First-principles data

Crystal & Symmetry & System & Theory & Remark & Result \\
\hline
α-Ga$_{2}$O$_{3}$ & R-3c & aluminum interstitial, charge +3, no free-carrier scattering, 1e20 defects/cm³, averaged over directions & HSE06 (partly with r2SCAN force constants) + T-matrix and Boltzmann transport & the same calculation in r2SCAN missed its lab check on dopants that give free carriers; the defect's scattering is probably a little low & κ$_{ph}$ at 300 K for a 20 nm phonon-boundary scattering length 4.63 W m⁻¹ K⁻¹; κ$_{ph}$ at 300 K for a 100 nm phonon-boundary scattering length 6.45 W m⁻¹ K⁻¹; κ$_{ph}$ at 300 K for a 1000 nm phonon-boundary scattering length 9.08 W m⁻¹ K⁻¹ \\
RuSi & Pm-3m & cadmium at the ruthenium position, rich limits set by the pure elements or spontaneous vacancies, ignoring other compounds & RPBE on r2SCAN geometries & not checked against measurements; may not be converged with the cell's size & heat of solution of bulk cadmium at the Ru-rich limit 3.95 eV; heat of solution of bulk cadmium at the Si-rich limit 3.48 eV \\
gaseous Si(NEtMe)(OMe)3 & - & name: (ethylmethylamino)trimethoxysilane & binary-encounter-Bethe (BEB) theory on G0W0 levels//ωB97X-D3(BJ) & this method missed its lab check & maximum total electron ionization cross section σ$_{max}$ 28.4 Å² \\
a-SiO$_{2}$-coated a-InGaZnO$_{4}$ & - & Si atom (bonded to 4 O at 1.57 to 1.77 Å; 2.8 Å from the defect's centre; 4.6 Å into the amorphous SiO2 from the interface) at an O vacancy (charge +2; 3.2 Å into the amorphous SiO2 from the interface) in a stack & PBEsol ΔSCF on HSE06 geometries & atoms' shifts narrowly missed their lab check; one small model of the interface; includes a wider rearrangement of the stack; atoms move off their sites; the frozen core made Si's shifts 12% too large in test molecules & final-state shift ΔE$_{FS}$(Si 2p) vs. the mean line inside a-SiO$_{2}$ without the defect -0.19 eV \\
rhombohedral BaTiO$_{3}$ & R3m & gadolinium at the titanium position & HSE & - & distance between Gd and its nearest neighbor O in the +1 charge state 2.19 Å; Gd off-site displacement, q = +1 0.19 Å; distance between Gd and its nearest neighbor O in the -1 charge state 2.20 Å; Gd off-site displacement, q = -1 0.13 Å \\
five-coordinate site of GaF$_{3}$(01-12) & - & reaction Ga* + F* + iPrOH(g) → Ga(OiPr)* + HF(g) at a top Ga atom (originally bonded to 5 F), 2.01 nm² cell & ωB97M-V//r2SCAN+rVV10 & not checked against measurements & reaction energy of the ligand's uptake -0.36 eV \\
reaction Mo(Cp)* + H* → Mo* + CpH* on Mo(110) & - & - & harmonic transition-state theory on rev-vdW-DF2 & this method missed its lab check on barriers; an adsorbate's ring lies on the surface, and has nearly left its metal; the saddle is only one stage's, and another may be higher; the barrier may be far too high, as the path may not begin at the reactant's lowest pose; DFT didn't follow the whole path & log₁₀(k$_{1}$/s⁻¹), forward step, per site with θ = 1 for each adsorbed reactant, T = 200 °C 2.1; log₁₀(k$_{1}$/s⁻¹), forward step, per site with θ = 1 for each adsorbed reactant, T = 300 °C 3.9; log₁₀(k$_{1}$/s⁻¹), forward step, per site with θ = 1 for each adsorbed reactant, T = 400 °C 5.2 \\
4H-SiC & - & ruthenium at the silicon position, 4H polytype, charge -1, spin 1/2, on the hexagonal site of Si, about Cs symmetry, nucleus: Ru with 4 C at 2.00 to 2.07 Å, part of the defect and with the most spin & PBEsol on HSE06 geometries & not checked against measurements & e²Qq/h for ¹⁰¹Ru -188 MHz \\
a shorted capacitor of polar (Pca21) ZrO2 (111) between Ru(0001) electrodes & - & 6 cation planes thick, hcp Ru strained to fit the film, abrupt single-domain model, polarization counted from cubic fluorite, with 1/2 F added for each outermost cation at its top interface & PBEsol on r2SCAN+rVV10 geometries & not checked against measurements; rough, as the potential in the film isn't linear; such voltages were far off in lab checks, mostly with the wrong sign & built-in bias V$_{bi}$ (TE minus BE electron barrier, D = 0) -0.01 V \\
Ti$_{2}$CN & I4$_{1}$/amd & tantalum–vacancy pair moving on the titanium sublattice, an ordered alloy & r²SCAN & this method missed its lab check; diffusion in real samples may be far faster & activation energy of diffusion with equilibrium vacancies, referenced to bulk Ti 10.32 eV \\
elementary step AlCl$_{2}$* + * → AlCl* + Cl* on NiAl(100) with Al termination & - & - & rev-vdW-DF2 & this method missed its lab check & activation energy (E$_{a}$) relative to the adsorbed reactant state 0.14 eV \\
second transition state in the aqueous oxidation of the Ge-Ge bond of GeH(GeH3)(OH)-GeH3 (a cluster model of germanium) by H2O2 with HCl & - & 3 further explicit waters, etchant at 1 mol/L, its parts already together, multistep oxidation; at this point: H transfer & ωB97M-V/SMD//B3LYP-D4 & - & Ge-Ge Wiberg bond order (bond to the leaving group) 0.96; partial charge on the central Ge from IAO population analysis 0.50 e; leaving Ge atom charge (IAO) 0.29 e \\
monoclinic ZrO$_{2}$ & - & scandium–nitrogen defect pair (Sc$_{\mathrm{Zr}}$–N$_{\mathrm{O}}$), charge +4, at a 3-fold site of O, C1 symmetry, atom: the defect's N, with 3 O, 1 Sc and 2 Zr as neighbours & r²SCAN & the structure may be metastable in r2SCAN & highest local vibrational mode (LVM) frequency with only this atom allowed to move 852 1/cm; second-highest vibrational wavenumber from the single-atom partial Hessian (all other atoms frozen) 741 1/cm; Einstein wavenumber along the softest principal axis (all other atoms fixed) 624 1/cm \\
cubic BAs & F-43m & Cu on B's site, in its lowest form at each charge & r²SCAN & the spin is unsure; not checked against measurements & P$_{min}$ (q = 0), lowest principal value of the elastic dipole tensor P$_{ij}$ (P > 0 for expansion) 6.7 eV; intermediate eigenvalue of the elastic dipole tensor in charge state 0 (positive for lattice expansion) 7.2 eV; elastic dipole tensor, max. principal value (q = 0, > 0 for expansion) 15.7 eV \\
surface step AlH(CH$_{3}$)$_{2}$Cl* + NiCl* → Al(CH$_{3}$)$_{2}$Cl* + NiHCl* on the aluminum-terminated (10-11) face of Ni$_{2}$Al$_{3}$ & - & - & optB88-vdW//rev-vdW-DF2 & the same calculation in rev-vdW-DF2 missed its lab check; no saddle was found on the path & barrier along the proposed path, relative to the separately adsorbed reactants 0.37 eV \\
single Pd adatom on a pseudomorphic Pd monolayer on Cu(100) & - & - & RPBE & not checked against measurements; it may sink or react before it hops; the adatom is partly embedded, or the surface buckles under it; the added element's arrangement is assumed & hopping diffusion barrier E$_{hop}$ along the lowest-barrier direction 0.498 eV \\